Computed values

tetragonal PdNi5Ta2 in P4/mmm, no. 123 by DFT-r2SCAN → shear modulus 101 GPa, Young's modulus 265 GPa
corundum-type Ti2O3 in R-3c, no. 167 by DFT-HSE06 → largest atomic moment 0.59 μB, magnetisation 0.00 T
orthorhombic MgB2C in Cmcm, no. 63 by DFT-r2SCAN → formation energy -0.08 eV/atom
monoclinic SiTeS in P2_1/c, no. 14, S vacancy (VS) by the study of a defect in HSE06 (with r2SCAN+rVV10's lattice and size correction) → defect's donor level by HSE06, below the conduction-band bottom 2.70 eV, defect's acceptor level by HSE06, above the valence-band top 2.42 eV, distance of the S vacancy's deepest level from a band edge, by HSE06 0.29 eV
cubic InCu2Th in Fm-3m, no. 225 by DFT-r2SCAN → shear modulus 33 GPa, Young's modulus 89 GPa
orthorhombic Au3YCa2 in Cmmm, no. 65, (010) surface plane by DFT-r2SCAN (remark: on (010), nearest to Au and Ca) → barrier to splitting adsorbed NH3 in r2SCAN 0.86 eV, barrier to splitting gaseous NH3 in r2SCAN 0.11 eV, energy of NH3's fragments side by side in r2SCAN -1.28 eV, transition-state energy for splitting NH3 in r2SCAN 0.11 eV
cubic Fe3Te4 in Fd-3m, no. 227 by DFT-r2SCAN → formation energy -0.03 eV/atom
tetragonal Tc2SmGe2 in I4/mmm, no. 139, (105) surface plane by DFT-r2SCAN → work function 3.75 eV
orthorhombic IrRu7O16 in Immm, no. 71, (010) surface plane by RPBE → adsorption energy of H by RPBE -0.98 eV
hexagonal B3S3Cl3 in P6_3/m, no. 176, (0001) surface plane by r2SCAN+rVV10 → ionization energy 7.28 eV
TaNiB2 in Cmcm by DFT-PBEsol → bulk modulus 310 GPa
tetragonal Ir4YCsSi4 in P4/mmm, no. 123 by DFT-r2SCAN → formation energy -0.84 eV/atom